amorphous In-Ga-O with In:Ga = 2:1, O atom (bonded to 2 In and 1 Ga; 3.78 Å from the defect) at an O vacancy (charge 0; the missing O was bonded to 2 In and 1 Ga; nearest metals In at 1.7 Å, Ga at 1.9 Å, In at 2.4 Å, In at 3.4 Å and In at 3.4 Å) by r²SCAN (remark: such values missed their lab check; a learned potential made the glass; it may ionize in a larger cell) -> nuclear quadrupole coupling constant C_Q of ¹⁷O 3.64 MHz, electric-field-gradient (EFG) asymmetry η 0.35
clean rutile TiO2(110), surface Ti atom (bonded to 5 O, and to Cl of the adsorbate; 1.0 Å below the adsorbate-free surface's top heavy atom) beside reacted SiMe3Cl (split into C3H9Si (on O) and Cl (on Ti)), coverage 0.87 per nm² by r2SCAN on r2SCAN+rVV10 geometries (remark: other products may be lower; less sure, as electrons probably drifted into a level that the hole pulls down) -> Bader charge of Ti with the core hole (hole charge included) 2.05 e
La/V co-doped orthorhombic Pbcn HfO2 with 6.25% La and 6.25% V on the cation sites, stress-free, one quasi-random Hf28La2V2O64 cell by PBEsol (remark: not checked against measurements) -> energy relative to the polar o-phase (Pca2_1) 30.4 meV per formula unit
HfO2 (Pca21), cleavage on the (100) plane, polar orthorhombic structure, axes b < c < a, cut between atomic planes 0.17 Å apart, with O outermost on both sides by r2SCAN+rVV10 on r2SCAN geometries (remark: not checked against measurements) -> unrelaxed cleavage energy (total for both faces) 5.46 J/m2, critical stress σ_c for rigid cleavage, estimated at the r²SCAN peak-stress opening 40.9 GPa
atomic carbon on the aluminum/cobalt-terminated CoAl(110) surface precovered with nitrogen at 4.4 atoms/nm², 0.91 nm² cell by optB88-vdW//rev-vdW-DF2 (remark: the same calculation in rev-vdW-DF2 missed its lab check on clean surfaces; the program warned about an electronic state) -> formation energy relative to CH4(g) and H2(g) 2.20 eV, shift in adsorption energy vs. the clean surface (positive if weaker) 0.69 eV
α-cristobalite SiO2(101) at a hydroxyl coverage of 4.9 nm⁻² (one OH per silanol Si), reaction B-O-H* + ZrCl4 → B-O-ZrCl3* + HCl (next cycle's ligand exchange; following O-H* + BCl3 → O-BCl2* + HCl and then O-BCl2* + H2O → O-BCl(OH)* + HCl and then O-BCl(OH)* + H2O → O-B(OH)2* + HCl; the grafted B is bonded to one O of the surface), 1.63 nm² cell by RPBE//r2SCAN+rVV10 (remark: not checked against measurements) -> reactant adsorption energy (negative if bound) 0.15 eV, overall reaction energy ΔE (isolated reactants → isolated products) 0.43 eV, reaction energy at the best site found, after byproduct desorption and relative to the separated reactants 0.33 eV, energy of reaction with all products still adsorbed, relative to the isolated reactants 0.48 eV, desorption energy of the gas-phase product -0.05 eV
Ru(0001)-(2×2) with 0.25 ML of O in hcp sites, Cl atom (bonded to Ta, and to 2 Ru of the surface) of intact adsorbed TaCl5, coverage 0.99 per nm² by PBEsol ΔSCF on r2SCAN+rVV10 geometries (remark: not checked against measurements) -> ΔE_B(Cl 2p3/2) + Φ(adsorbate-free surface), relative to the average over 5 Cl bonded to Ta in gaseous TaCl5 -1.71 eV
zinc orthostannate (P4_122, #91), Be dopant on a Zn site (Be_Zn), on the 4a site with 6 O neighbours at a mean 2.13 Å by HSE06 -> lowest charge state that is stable 0.00 e
bare Si(111), with adatoms and rest atoms (2×2), Cl atom (bonded to Si of the surface) of reacted HCl (split into Cl (on Si) and H (on Si)), coverage 0.65 per nm² by HSE06 ΔSCF on r2SCAN+rVV10 geometries (remark: the real surface's full reconstruction is left out; other products may be lower) -> E_B(Cl 2p3/2) (adsorbate-free surface E_vac = 0, calibrated to one experimental line) 203.71 eV
alpha-aluminum oxide, Ge–Ca defect pair (Ge_Al–Ca_Al), charge +2, spin 1, about C1 symmetry, nucleus: Ca with 6 O at 2.07 to 2.35 Å, part of the defect, 4.13 Å from the atom with the most spin by HSE06 (remark: the isotropic part lacks core polarization) -> a_iso for calcium-43 -12.5 MHz, anisotropic ⁴³Ca hyperfine constant b (A∥ = a + 2b) -1.68 MHz
AlHCl2 at Al-terminated ZrAl3(110) (D0₂₃ phase) by RPBE//rev-vdW-DF2 (remark: the same calculation in rev-vdW-DF2 missed its lab check on binding energies) -> ΔG_ads (harmonic approximation, 200 °C, 10 Pa) -0.20 eV, ΔG_ads (harmonic approximation, 300 °C, 10 Pa) 0.06 eV, ΔG_ads (harmonic approximation, 400 °C, 10 Pa) 0.32 eV
bare NiSi(010), in the setting Pnma, whose b is the shortest axis, recoil ejection of Ni from the surface, kick along the outward normal to the Ni atom, which has 3 Ni-Ni and 4 Ni-Si bonds to the surface and lies 0.03 Å below the highest atom, 1.13 nm² cell at 0 K, one trajectory after a recoil of 7.637 eV by r2SCAN molecular dynamics -> m(Ni) within the atomic spheres at t = 10.31 fs 0.00 Bohr magnetons, m(Ni) within the atomic spheres at t = 22.11 fs 0.00 Bohr magnetons, m(Ni) within the atomic spheres at t = 35.45 fs 1.03 Bohr magnetons, m(Ni) within the atomic spheres at t = 47.94 fs 1.13 Bohr magnetons, m(Ni) within the atomic spheres at t = 65.15 fs 1.25 Bohr magnetons, m(Ni) within the atomic spheres at t = 86.06 fs 1.42 Bohr magnetons
AlEt3 adsorbed on bare GaN(10-10), coverage 1.01 per nm², intact by RPBE-D3//r2SCAN+rVV10 (remark: not checked against measurements; counts from the monomer, though the vapour can be largely dimers; at best metastable, as a reacted form is lower in r2SCAN+rVV10) -> adsorbate binding energy E_b (more negative = stronger binding) -2.34 eV
zirconium disilicide (Cmcm, #63), Nb diffusion via vacancies, on Zr's site, paired with a vacancy of Zr, axes c < a < b by PBEsol on r2SCAN geometries (remark: not checked against measurements; activation energies built on it missed their lab check) -> E_m in the (010) plane 5.64 eV, upper-bound activation energy for migration in three dimensions 5.88 eV, peak energy of the highest impurity–vacancy exchange step, measured from the most strongly bound impurity–vacancy pair 5.76 eV
ditantalum nitride (P-31m, #162), Pt diffusion via vacancies, on Ta's site, paired with a vacancy of Ta by RPBE on r2SCAN geometries (remark: the same calculation in r2SCAN missed its lab check) -> extrinsic diffusion activation energy (fixed vacancy concentration) 2.96 eV
B3 aluminum arsenide, O dopant on an As site (O_As), charge +1, C3v symmetry, local vibrational mode: the 3rd highest of 5, mostly of atoms other than the defect's O, degenerate, in a phonon gap by HSE06 at r2SCAN's lattice (remark: its lab check passed, but had no case like this; the structure may be metastable in r2SCAN) -> harmonic vibrational frequency (64-site supercell, single k-point) 314 1/cm
wurtzite-phase Al0.67Sc0.33N(0001) layer between two molybdenum (110) contacts held at the same potential, 8 cation planes thick, ordered alloy with zigzag chains of the rarer cation, bcc Mo strained to fit the film, abrupt single-domain model, with 1/3 N removed and 1/3 O added for each outermost cation at its top interface, polarized toward the top interface by PBEsol on r2SCAN+rVV10 geometries (remark: not checked against measurements) -> change in the top electron barrier on going from the stoichiometric to the off-stoichiometric interface -0.52 eV
wurtzite ZnO (P63mc), Ag on Zn's site next to interstitial Li, charge +1, spin 1/2, about Cs symmetry, nucleus: O with 1 Li at 1.83 Å, 3 Zn at 1.98 to 2.03 Å and 1 Ag at 2.38 Å, 2.38 Å from the atom with the most spin, mean of 2 alike by HSE06 -> ¹⁷O A-tensor eigenvalue of smallest magnitude -4.10 MHz, intermediate-magnitude principal value of the ¹⁷O hyperfine tensor -4.24 MHz, principal component of A(¹⁷O) with the largest absolute value -44.6 MHz, A_iso^core(¹⁷O) 11.5 MHz
TiB2 (P6/mmm), dissolved K, rich limits set by the pure elements or spontaneous vacancies, ignoring other compounds by RPBE on r2SCAN geometries (remark: the same calculation in r2SCAN missed its lab check; may not be converged with the cell's size; this route is in doubt) -> equilibrium activation energy for diffusion by the Ti vacancy mechanism, relative to its most stable site (Ti-rich limit) 10.07 eV, equilibrium E_a for Ti-vacancy-assisted diffusion from the ground-state site, B-rich 6.96 eV
RuAl(110) surface reaction AlH(N(CH3)3) → Al(N(CH3)3) + H (Al/Ru termination, all species adsorbed) by RPBE//rev-vdW-DF2 -> transition-state energy relative to the adsorbed reactant 0.04 eV
t-HfO2(100) (space group P42/nmc) between N-terminated TiN(111) electrodes in short circuit, 8 cation planes thick, clamped to the polar phase's lattice, pseudocubic indices, fourfold axis in the plane along the polar phase's long axis, rock-salt TiN strained to fit the film, abrupt single-domain model by r2SCAN+rVV10 (remark: not checked against measurements; an electrode reconstructed; an electrode reconstructed in the reference capacitor) -> energy relative to the same capacitor with the film in the polar phase 136 meV per formula unit, areal interface-plus-field energy relative to the polar capacitor 0.45 J/m2
N adsorbed on clean Nb(110), coverage 1.1 nm⁻², 0.92 nm² cell by r2SCAN+rVV10 (remark: this method missed its lab check on level shifts) -> work function (WF) 4.63 eV, shift in work function (ΔΦ) caused by the surface modification -0.06 eV
wurtzite Al0.75Sc0.25N alloyed with Si at 8.33% of the metal sites and C at 8.33% of the non-metal sites, stress-free, one quasi-random Al32Sc12Si4C4N44 cell, lowest unconstrained path found for polarization reversal in 48 formula units by r2SCAN+rVV10 -> volume per cation site (TS) 22.68 Å³, ratio of lattice constants c/a at the transition state 1.540, theoretical VBM–CBM gap (at the transition state) 2.5 eV
Y substituting for W in amorphous W36Si14N50, mean over sites by PBEsol on r2SCAN geometries (remark: not checked against measurements; a learned potential made the glass; sites were chosen for an easy hop of the host's atom) -> hopping barrier to a neighbouring vacant W site 1.16 eV